{"compound": "corundum (aluminium oxide)", "system": "N-vacancy pair (N_{O}–Vac_{Al}), charge -1, spin 1/2, about C1 symmetry, nucleus: O with 4 Al at 1.84 to 1.94 Å, 2.42 Å from the atom with the most spin", "method": "PBEsol on HSE06 geometries", "isotropic ¹⁷O hyperfine coupling a [MHz]": -9.37, "axial ¹⁷O hyperfine coupling b (A∥ = a + 2b) [MHz]": -5.38, "quadrupole coupling eQVzz/h of ¹⁷O [MHz]": 1.85, "net spin on the atom (in its Voronoi cell) [electrons]": 0.031}
{"compound": "cubic ordered Si₀.₅Ge₀.₅", "space_group": "F4̄3m", "system": "germanium recoil atom, PKA coordinated by 4 Si, 144-atom supercell, 0 K, recoil direction [0.32 -0.48 1], 26° from the direction to a bonded neighbor, impact parameter 1.1 Å with the Si atom 2.2 Å ahead", "method": "r²SCAN molecular dynamics", "farthest excursion of the struck atom (after a recoil of 17.2 eV) [Å]": 3.51}
{"compound": "isolated Ca⁰–Kr⁰ atom pair", "system": "lowest-energy spin-unrestricted solution found", "method": "scalar-relativistic r²SCAN", "net number of unpaired spins (0.25 Å apart)": 0.00, "net number of unpaired spins (0.3 Å apart)": 0.00, "net number of unpaired spins (0.35 Å apart)": 0.00, "net number of unpaired spins (0.4 Å apart)": 0.00, "net number of unpaired spins (0.45 Å apart)": 0.00, "net number of unpaired spins (0.5 Å apart)": 0.00}
{"compound": "amorphous indium gallium zinc oxide with an atomic ratio of In:Ga:Zn = 1:3:2", "system": "O atom (bonded to 1 In and 2 Ga; 2.99 Å from the defect) at interstitial H (charge -1; as H on metal; nearest metals Zn at 1.8 Å, In at 1.9 Å, Ga at 2.7 Å, In at 3.2 Å and Ga at 3.2 Å)", "method": "r2SCAN meta-GGA", "remark": "not checked against measurements; a learned potential made the glass; usually not the lowest form at this charge; without the cell's charged background, about 0.2 eV higher per unit of positive charge; with the core hole its sign may differ", "initial-state O 1s binding-energy shift (relative to its element's mean in the defect-free film) [eV]": -0.05, "initial-state O 1s binding-energy shift (relative to the same atom without the defect) [eV]": 0.24}
{"compound": "α-quartz SiO2", "space_group": "P3221", "system": "B on Si's site next to interstitial K, charge 0, C1 symmetry, local vibrational mode: the highest of 2, in a phonon gap", "method": "r2SCAN meta-GGA", "remark": "the structure may be metastable in r2SCAN", "share of the mode's kinetic energy (on an O 1.51 Å from the defect's B, the higher in share of 2 such)": 0.04, "share of the mode's kinetic energy (on an O 1.51 Å from the defect's B, the lower in share of 2 such)": 0.03, "angle of the motion from the c axis (for the defect's B) [degrees]": 36}
{"compound": "bare amorphous InGaZnO4", "system": "surface In atom (bonded to 4 O, and to N of the adsorbate; 1.0 Å below the adsorbate-free surface's top heavy atom) beside intact adsorbed In(NMe2)3, coverage 0.86 per nm²", "method": "r²SCAN ΔSCF on r²SCAN+rVV10 geometries", "remark": "its lab check passed, but had no case like this; one small patch, and a learned potential made the glass", "core-level In 3d5/2 binding-energy shift (relative to the substrate's own line) [eV]": -0.16, "initial-state part of the In 3d5/2 shift (relative to the substrate's own line) [eV]": -0.16, "final-state (screening) part of the In 3d5/2 shift (relative to the substrate's own line) [eV]": 0.00}
{"compound": "wurtzite AlN", "space_group": "P63mc", "system": "Ba on Al's site, charge -1, no free-carrier scattering, 1e20 defects/cm³, averaged over directions", "method": "HSE06 (partly with r²SCAN force constants) + T-matrix and Boltzmann transport", "remark": "the same calculation in r2SCAN missed its lab check on dopants that give free carriers; the defect's scattering is probably a little low; from a small supercell, whose images affect the defect strongly", "lattice thermal conductivity at 300 K (free paths limited by boundaries to 20 nm) [W/(m K)]": 26.6, "lattice thermal conductivity at 300 K (free paths limited by boundaries to 100 nm) [W/(m K)]": 51.3, "lattice thermal conductivity at 300 K (free paths limited by boundaries to 1000 nm) [W/(m K)]": 72.3}
{"compound": "gaseous Ta(OEt)3", "system": "name: triethoxotantalum", "method": "ωB97X-D3(BJ)", "Hirshfeld charge on the Ta atom [e]": 0.37, "Hirshfeld charge on each ethoxo ligand [e]": -0.12}
{"compound": "Mg-Si co-doped wurtzite AlN with 16.7% Mg and 16.7% Si on the cation sites", "system": "zero external stress, single Al₃₂Mg₈Si₈N₄₈ SQS cell, lowest-lying free (unconstrained) switching path found, 48-f.u. cell", "method": "r2SCAN meta-GGA", "remark": "not checked against measurements", "switching barrier [meV per formula unit]": 79.9}
{"compound": "Zr(NMe2)4 adsorbed on Ir(111), with a quarter layer of O in fcc hollows (2×2)", "system": "intact molecule, surface coverage 0.98 nm^-2", "method": "r²SCAN+rVV10", "remark": "not checked against measurements", "adsorption energy (negative if bound) [eV]": -3.92}
{"compound": "bare W(110)", "system": "reaction Hf(MeCp)2Me(OMe) → Hf(MeCp)2(OMe)* + Me* (Hf(MeCp)2Me(OMe) = methoxo(methyl)bis(methylcyclopentadienyl)hafnium) at a full inhibitor layer of acetylacetone (enol) (bound by Hacac → C5H7O2* + ½ H2; 2.7 per nm²), less one molecule per cell,, 1.48 nm² cell", "method": "rev-vdW-DF2//r²SCAN+rVV10", "remark": "not checked against measurements", "reaction energy (from the separated reactants to the adsorbed products) [eV]": -0.13}
{"compound": "bare Cu(111)", "system": "reaction HfCp(NMe2)3 → C11H22HfN3* + H* (by C-H scission; HfCp(NMe2)3 = (cyclopentadienyl)tris(dimethylamido)hafnium) at a full inhibitor layer of 3-hexyne (bound by hexyne → C6H9* + ½ H2; 2.7 per nm²), less one molecule per cell,, 1.48 nm² cell", "method": "r²SCAN+rVV10", "remark": "an unconfirmed saddle; the inhibitors move aside, over an unknown barrier", "reacting C-H distance at the transition state [Å]": 1.93, "reacting H-Cu distance at the transition state [Å]": 1.70, "reacting C-Cu distance at the transition state [Å]": 2.85}
{"compound": "zircon (ZrSiO₄)", "system": "interstitial As atom (Asᵢ), at the global minimum of its migration energy profile", "method": "DFT (PBEsol)", "remark": "a rival form or path lies close; not checked against measurements", "lowest principal value of the elastic dipole (positive if it expands the crystal) (charge -1, Fermi level at the valence band top) [eV]": 14.9, "middle principal value of the elastic dipole (positive if it expands the crystal) (charge -1, Fermi level at the valence band top) [eV]": 19.5, "highest principal value of the elastic dipole (positive if it expands the crystal) (charge -1, Fermi level at the valence band top) [eV]": 23.7}
{"compound": "tetragonal (P42/nmc) HfO₂ with uncompensated O vacancies on 4.69% of the O sites", "system": "fully relaxed Hf₃₂O₆₁ supercell", "method": "r²SCAN+rVV10", "volume per cation site [Å³]": 32.75}
{"compound": "triclinic ordered Hf₀.₅Zr₀.₅O₂", "space_group": "P1̄", "system": "Ta atom occupying a Hf lattice site (Ta_{Hf}), ordered compound, μi set to the pure elements", "method": "rev-vdW-DF2 with HSE06 band edges", "remark": "not checked against measurements", "formation energy with Fermi level in mid gap [eV]": 1.49, "most stable charge with Fermi level in mid gap [e]": 1}
{"compound": "H-terminated Si(100)-(2×1) (one H per dimer atom)", "system": "Ir atom (in C10H14IrO4; bonded to 4 O, and to Si of the surface) of the adsorbed product of the step Si-H* + Ir(acac)3 → Si-Ir(acac)2* + Hacac, areal coverage of 0.85 per square nanometer", "method": "PBEsol ΔSCF on r²SCAN+rVV10 geometries", "remark": "its lab check passed, but had no case like this; its calibration, in a metal, may not carry over; the product may have lower forms; less sure for a transition metal in a compound", "core-level Ir 4f7/2 binding energy (from the vacuum level of the adsorbate-free surface, calibrated to one measured line) [eV]": 66.06}
{"compound": "gaseous GaMe(NEt2)⁺", "system": "singlet, cation of: (diethylamido)(methyl)gallium", "method": "ωB97X-D3(BJ)", "Ga-C distance (center to ligand) [Å]": 1.905, "Ga-N distance [Å]": 1.760, "C-Ga-N angle [degrees]": 180}
{"compound": "wurtzite-structure GaN with 50% of its cation sites occupied by Lu", "system": "zero stress, single Ga₂₄Lu₂₄N₄₈ SQS, monodomain state", "method": "HSE06 hybrid DFT", "remark": "not checked against measurements", "piezoelectric constant e33 [C/m²]": 2.33, "piezoelectric constant e31 [C/m²]": -0.58, "piezoelectric constant e15 [C/m²]": -0.17, "piezoelectric constant e31,f of a clamped film [C/m²]": -2.26}
{"compound": "LaNi4B", "space_group": "P6/mmm", "system": "r2SCAN structure", "method": "r2SCAN meta-GGA", "mean Fermi velocity [×10⁵ m/s]": 3.88}
{"compound": "gaseous nacnac⁻", "system": "singlet, anion of: the neutral radical of the N,N'-dimethyl-2,4-pentanediiminato ligand", "method": "ωB97X-D3(BJ)", "zero-point energy [eV]": 5.170}
{"compound": "180°-twisted (antiparallel) ZrSe₂ bilayer whose stacking slides from AbC AcB to AbC BaC", "system": "biaxially strained by -2%, stacking written from the bottom layer up, anion sites capitalized", "method": "DFT-LDA", "remark": "not checked against measurements; rough, as the gap is nearly or fully closed; the LDA lacks long-range dispersion", "interlayer binding energy [meV/Å²]": 13.40}
{"compound": "cubic scandium trialuminide (Al₃Sc)", "space_group": "Pm3̄m", "system": "Ag atom occupying an Al lattice site (Ag_{Al})", "method": "LAK + defect scattering theory", "remark": "not checked against measurements", "residual resistivity in the dilute limit [μΩ cm per at.%]": 6.05}
{"compound": "reaction Ru(Me-amd)2(CO)2* + O* → Ru(CH3NC(CH3)NCH2)(Me-amd)(CO)2* + OH* on Ru(10-15)", "system": "Me-amd: N,N'-dimethylacetamidinate", "method": "r²SCAN+rVV10//rev-vdW-DF2", "remark": "this method puts whole depositions too far uphill", "reaction energy (each species adsorbed separately) [eV]": 0.10}
{"compound": "Si–O bond cleavage in Si(OH)₃-OAl(OH)₂(H₂O) (aluminum silicate cluster model) by HF with H₃O⁺ in aqueous solution", "system": "extra explicit H2O: 3, etchant: 1 mol/L, preassociated, mechanism: associative", "method": "LC-ωPBE-D3(BJ)/SMD//B3LYP-D4", "remark": "this method missed its lab check; the change with temperature is unreliable; the metal has fewer neighbors than in many solids, so may react far more easily than its film; the metal may hold too few waters; forms with a further bridge, which can be much lower, were left out", "log10 of the Eyring rate per bond in s⁻¹ (80 °C, 1 mol/L of preassociated etchant)": 4.0}